| Formula | Space group | Theory | Volume [Å³ per atom] |
|---|---|---|---|
| monoclinic In2 Li2 Mg1 O6 V1 | C2/m, monoclinic | r2SCAN+U | 10.5 |
| tetragonal Ag3 O16 Tc4 | P-4, tetragonal | r²SCAN | 13.9 |
| monoclinic Co4 Si3 | P2$_{1}$, monoclinic | r²SCAN | 10.6 |
| monoclinic Bi1 Mo1 O4 | P2$_{1}$/c, monoclinic | r2SCAN+rVV10 | 13.0 |
| monoclinic As1 Mg3 P2 Y1 | P2$_{1}$/m, monoclinic | r2SCAN+rVV10 | 20.9 |
| tetragonal Ba2 Gd1 N1 O5 Ru1 | I4mm, tetragonal | r²SCAN | 15.1 |
| Au2TiSi | I4/mmm | r²SCAN | 15.9 |
| In2HfGeTe6 | R3 | r2SCAN+rVV10 | 32.3 |
| orthorhombic Bi1 Co1 Mn2 O6 | Pca2$_{1}$, orthorhombic | r2SCAN+U+rVV10 | 10.9 |
| CsAgS | P4/nmm | r²SCAN | 28.1 |
| orthorhombic Ni1 O6 Ru1 Ta1 | Cmmm, orthorhombic | HSE06 | 10.8 |
| trigonal Li6 N3 Na1 Ni2 | P-3m1, trigonal | r²SCAN | 11.6 |
| AuGeP | P213 | r2SCAN+rVV10 | 18.0 |
| orthorhombic Cd3 P2 S2 Sn1 | Pmc2$_{1}$, orthorhombic | r2SCAN+rVV10 | 25.1 |
| SrCa2In2N4 | C2/m | HSE06 | 17.0 |
| monoclinic La2 O5 Tc1 | P2$_{1}$/c, monoclinic | HSE06 | 13.2 |